Simulation summary

At the r²SCAN level, HfLi2O5V2 (No. 12) shows a theoretical bandgap energy of 1.66 eV.